Calculated properties

formula	space group	case	theory	lowest phonon frequency at 3.5% shear strain (small-supercell wavevectors, translational modes excluded, negative if imaginary) [THz]
Ru	Fm-3m, No. 225	shear plane (001), shear direction [110], remaining stresses zero	DFT (r2SCAN)	2.50